Task: estimate the HSE06 hybrid DFT result for indium-vacancy–hydrogen complex near the interface of an amorphous HfO<sub>2</sub> film on amorphous In<sub>2</sub>O<sub>3</sub> (z = 0.8 Å into amorphous In<sub>2</sub>O<sub>3</sub>, with z = 0 at interface 1) (remark: one site in one model; the glass itself may hold the carrier; includes a wider rearrangement of the stack; involves a charge at which the stack's own anions bond to each other; this method missed its lab check).
Answer: Fermi level above the amorphous In<sub>2</sub>O<sub>3</sub> VBM at which charge states +3 and +2 have equal formation energy 0.83 eV